Computed values

* Ge2Zr [P4/nmm]: RPA@r2SCAN formation energy per atom -0.37 eV/atom
* Mn5Os [Amm2]: r²SCAN (remark: doubtful: a missing or small moment may come from starting with too little spin, or none) formation energy per atom 0.42 eV/atom
* Hf2Se8SnZr [C2/m]: BEEF-vdW (remark: doubtful: it includes the strain energy of another functional's geometry) formation energy per atom -1.03 eV/atom
* CuCo2IO6 [R3]: GGA-PBEsol formation energy per atom -0.60 eV/atom
* Fe5Ni6Pd [Cmmm]: GGA-PBEsol formation energy per atom -0.04 eV/atom
* PbAs [C2/m]: r2SCAN+rVV10 formation energy per atom -0.01 eV/atom
* In2Rh [Pnma]: r2SCAN+D3(BJ)-ATM formation energy per atom -0.41 eV/atom
* Ag5Si [Amm2]: GGA-PBEsol formation energy per atom 0.09 eV/atom